Calculated properties

crystal, space group, theory, result
Ti2MoAu, P4/mmm, DFT-r2SCAN, mean interband ε2 from 800 to 2500 nm 31
CaRu₂O₆, "Pnma, No. 62", r2SCAN shifted to the HSE06 gap, refractive index at long wavelengths 3.21; electronic permittivity 10.3; refractive index at 589 nm 4.08; birefringence at long wavelengths 0.376; birefringence at 589 nm 0.696; onset of direct absorption at 1 per μm 1.48 eV
In2TeS2, I41md, r2SCAN + SOC, valence spin splitting 0.00 meV; conduction spin splitting 17 meV; conduction spin splitting coefficient α 0.50 eV Å
PdInBi, "F4̄3m, No. 216", DFT-r2SCAN, reflectance (450 nm) 58 %; reflectance (550 nm) 67 %; reflectance (633 nm) 67 %; reflectance (650 nm) 67 %
La₂RuInC, "P4/mmm, No. 123", DFT-r2SCAN, quadrupole coupling size (Ru) 282 MHz; highest NQR line (Ru) 84.5 MHz; field gradient Vzz (In) -3.60 ×10²¹ V/m²; field gradient's asymmetry (In) 0.00; quadrupole coupling size (In) 67.3 MHz; highest NQR line (In) 11.2 MHz
Rb₂Sb₄S₇, "P2₁/c, No. 14", r2SCAN+rVV10, field gradient Vzz (Rb) -2.69 ×10²¹ V/m²; field gradient's asymmetry (Rb) 0.30; quadrupole coupling size (Rb) 8.69 MHz; highest NQR line (Rb) 4.41 MHz
CsK₂TeCl, "Cmcm, No. 63", DFT-HSE06, calculated least direct gap 2.64 eV; calculated band gap with spin-orbit coupling 2.55 eV; calculated least direct gap with spin-orbit coupling 2.55 eV
Nb₂AuB₂, "Cmmm, No. 65", DFT-r2SCAN, mean Bader basin volume (Nb) 12.6 Å³; mean Bader basin volume (Au) 20.9 Å³; mean Bader basin volume (B) 8.8 Å³
V₃WRu₂, "Cmmm, No. 65", DFT-r2SCAN, colour CIELAB (L*) 83; colour CIELAB (a*) -1; colour CIELAB (b*) -1; colour CIELAB (C*) 1
Sm₂O₂(CN₂), "P3̄m1, No. 164", DFT-r2SCAN, "electrons per atom (filled shells, Sm 5d) 1.3; band centre from the valence band top (filled shells, Sm 5d) -2.70 eV; electrons per atom (filled shells, C 2p) 1.9; band centre from the valence band top (filled shells, C 2p) -4.48 eV; electrons per atom (filled shells, O 2p) 4.8; band centre from the valence band top (filled shells, O 2p) -1.97 eV"
CaLaC₄, "C2/m, No. 12", DFT-r2SCAN, formation energy -0.21 eV/atom
praseodymium indate perovskite, -, DFT-r2SCAN, mean electron effective mass 0.42 m_e